interstitial C at the hcp Ru (12 -10 -2 3)/(-4 -6 10 13) asymmetric 53° boundary, site at rank 10 of 123 in descending stability according to a machine-learned interatomic potential, solute atoms per area 0.77 nm⁻²; DFT (r2SCAN) (remark: not checked against measurements; it moved off that site as it relaxed); energy of segregation from the most favorable bulk Ru site (negative for exothermic segregation): -1.56 eV